Calculated properties

compound  system  theory  remark  result
HfO2(-111) (monoclinic, clean surface)  C atom (in C2H6N; bonded to 3 H and N; one of 4 alike) of the adsorbed product of the step Hf(NMe2)3* → Hf(NMe2)2* + NMe2* (earlier: Hf(NMe2)4 dissociates at its bond to NMe2), at a coverage of 0.76/nm²  HSE06 ΔSCF on r2SCAN+rVV10 geometries  its lab check passed, but had no case like this; the product may have lower forms  core-level C 1s binding energy (from the vacuum level of the adsorbate-free surface, calibrated to one measured line) 290.17 eV
clean β-Si3N4(0001) slab  C atom (in C5H5Mg; bonded to H and 2 C, and to N of the surface) of reacted MgCp2 (split into C5H5Mg (on N and Si) and C5H5 (on Si)), at a coverage of 0.67/nm²  PBEsol ΔSCF on r2SCAN+rVV10 geometries  its lab check passed, but had no case like this; the surface is metastable, as it has a lower form; other products may be lower  core-level C 1s binding energy (from the vacuum level of the adsorbate-free surface, calibrated to one measured line) 291.66 eV
dehydrated a-SiO2 surface carrying free OH groups (1.4 per nm²) alongside strained, exposed Si atoms  C atom (bonded to 3 H and C; one of 4 alike) of intact adsorbed Si(OEt)4, at a coverage of 0.69/nm²  r2SCAN ΔSCF on r2SCAN+rVV10 geometries  its lab check passed, but had no case like this; one small patch, and a learned potential made the glass; the surface is metastable, as it has a lower form; at best metastable, as a reacted form is lower  core-level C 1s binding energy (from the vacuum level of the adsorbate-free surface, calibrated to one measured line) 290.99 eV
bare AlN(10-10) surface  C atom (in C6O5W; bonded to O and W, and to N of the surface) of reacted W(CO)6 (split into C6O5W (on Al and N) and O (on Al)), at a coverage of 1.08/nm²  PBEsol ΔSCF on r2SCAN+rVV10 geometries  its lab check passed, but had no case like this; other products may be lower; less sure, as electrons probably drifted into a level that the hole pulls down  core-level C 1s binding energy (from the vacuum level of the adsorbate-free surface, calibrated to one measured line) 291.74 eV
(0001) face of wurtzite-structure ZnO after hydroxylation, carrying 5.6 OH bridges per nm²  C atom (bonded to O and 2 C) of intact adsorbed acetylacetone (enol), at a coverage of 0.92/nm²  HSE06 ΔSCF on r2SCAN+rVV10 geometries  the slab has an unscreened polarization field; the slab's own field lowers the top's lines by roughly 0.2 eV against the substrate's; at best metastable, as a reacted form is lower; a bond of the surface opens; less sure, as electrons probably drifted into a level that the hole pulls down  core-level C 1s binding energy (from the vacuum level of the adsorbate-free surface, calibrated to one measured line) 290.17 eV
(0001) surface of ruthenium with every fcc hollow occupied by one hydrogen atom  C atom (bonded to 3 H and C; one of 3 alike) of intact adsorbed (3-aminopropyl)triethoxysilane, at a coverage of 0.63/nm²  RPBE ΔSCF on r2SCAN+rVV10 geometries  its lab check passed, but had no case like this; at best metastable, as a reacted form is lower  core-level C 1s binding energy (from the Fermi level, calibrated to one measured line) 284.92 eV
bare a-Al2O3  C atom (in CH3; bonded to 3 H, and to Al of the surface) of reacted SiMe3(NMe2) (split into C4H12NSi (on Al and O) and CH3 (on Al)), at a coverage of 0.90/nm²  PBEsol ΔSCF on r2SCAN+rVV10 geometries  its lab check passed, but had no case like this; one small patch, and a learned potential made the glass; other products may be lower  core-level C 1s binding energy (from the vacuum level of the adsorbate-free surface, calibrated to one measured line) 289.07 eV
adsorbate-free W (110) facet  C atom (bonded to 3 H and Pt; one of 2 alike) of intact adsorbed Pt(MeCp)Me3, at a coverage of 0.88/nm²  r2SCAN ΔSCF on r2SCAN+rVV10 geometries  its lab check passed, but had no case like this; partly dissociated, with a bond stretched by over 18%; at best metastable, as a reacted form is lower  core-level C 1s binding energy (from the Fermi level, calibrated to one measured line) 283.04 eV